EV93 gives FeCu₈ (space group I4/mmm, tetragonal) (remark: not the ground state) a density of states within about 0.2 eV of the Fermi level of 0.635 states/eV per atom, a spin polarisation near the Fermi level of -53.28 % and a largest spin moment on one atom of 2.798 μB.
PBEsol gives the (11-20) surface of SnGeSeTe (space group R3m) (6.3 Å film) an ionization energy of 4.54 eV.
PET-MAD-S 1.6 (machine-learned potential) gives Mg₃Y₃Pd₂Au (space group P6̄2m, hexagonal) a formation energy of -0.71 eV per atom.
optB88-vdW predicts that the (112̄0) facet of MgSc₄AgZn₂ (space group R3̄m, rhombohedral) (11.9 Å thick layer) has a calculated band gap of 0.00 eV.
r2SCAN gives the (110) facet of Hf₂Nb₂CN₃ (space group P2/m, monoclinic) (5.3 Å thick layer) a work function of 3.76 eV.
HSE06 predicts that a neutral zinc-on-titanium antisite defect in zinc hexafluorotitanate (space group Fm3̄m, cubic) (calculated in a cell of 32 atoms) (remark: doubtful: a hybrid seldom loses a moment, so this one has probably kept a false state from its start) has a calculated widest gap near the Fermi level of 5.265 eV, a calculated gap between filled and empty levels of 0.000 eV, a net spin moment of the cell of 0.000 μB and a largest spin moment on one atom of 0.000 μB.
PBEsol gives H₃InNF₃ (space group Aem2, orthorhombic) a formation energy of -1.55 eV per atom.
r2SCAN predicts that the (11-20) surface of NiCu2Al (space group R3m) (7.9 Å film) has a mean distance to the nearest neighbour of 2.401 Å, a distance between the film's outermost nuclei of 6.929 Å and a shortest distance between two atoms of 2.300 Å.
mBEEF gives the (100) surface of Co2NiAl (space group I-4m2) (5.4 Å film) a calculated band gap of 0.00 eV.
r2SCAN gives an antimony-for-bismuth substitution in Pd₆ZnBi (space group P4/mmm, tetragonal) (1-in-4 replacement) a density of states within about 0.4 eV of the Fermi level of 0.650 states/eV per atom.
PBEsol gives an indium-for-gold substitution (next to 6 Au and 6 Pd) in Pd₂Au₇ (space group P3̄1m, trigonal) (1-in-21 replacement) (remark: doubtful) a substitution energy of -1.11 eV.
AM05 predicts that Ir₈ZnSn₁₅ (space group F4̄3m, cubic) has a density of states within about 0.4 eV of the Fermi level of 0.465 states/eV per atom.
r2SCAN+SOC predicts that Pd₂AuSn₄ (space group R3̄m, rhombohedral) has a density of states within about 0.2 eV of the Fermi level of 0.332 states/eV per atom.
HSE06+D3 predicts that a 2D sheet of ordered GaTe₀.₅S₀.₅ (space group P3̄m1, trigonal) (N = 4 layers) has an electron effective mass of 0.19 electron masses.
HSE06 gives the (010) surface of Sc4GaN5 (space group Immm) (4.5 Å film) a calculated band gap of 2.09 eV.
PBEsol predicts that a 2D sheet of Zr₆PS₉Te₂ (dopants on nearby sites) (remark: doubtful) has an ionization energy of 5.74 eV.
r2SCAN+rVV10 predicts that Mo substituting for Ge in GeBi4Te7 (space group P-3m1) (1 in 4) has a lattice constant a of 4.365 Å, a lattice constant c of 24.34 Å, a mean distance from the doped site to its 6 nearest neighbours of 2.882 Å and a change in volume per atom of -0.077 %.
MACE-MPA-0 (machine-learned potential) gives the (10-11) surface of Ag2Cu3 (space group R-3m) (9.4 Å film) a surface energy of 0.89 J/m².
r2SCAN predicts that the (100) facet of MoRh₄Pt₄ (space group I4/mmm, tetragonal) (12.2 Å thick layer) has a density of states within about 0.2 eV of the Fermi level of 1.178 states/eV per atom.
r2SCAN+D4 predicts that a neutral Rb vacancy (site 2 of 2) in Rb4KH5 (space group R-3m) (40-atom cell, from the pure elements) has a formation energy of 3.40 eV.
HSE06 predicts that AgLaO₂ (space group R3̄m, rhombohedral) has a volume of 19.4 Å³ per atom.
HISS predicts that a sheet of Sn2PtS4Se2 (space group Cm) (1 layer) (remark: doubtful) has an electron affinity of 4.59 eV.
PBEsol gives Ta8Cd2C4AsP (space group Imm2) (remark: doubtful: it relaxed to a cell whose proportions differ from the given one's by over 8%) a volume of 14.5 Å³ per atom.
LDA gives the (001) facet of Zr₃CoSi₂ (space group Pnma, orthorhombic) (10.3 Å thick layer) a density of states within about 0.2 eV of the Fermi level of 0.873 states/eV per atom.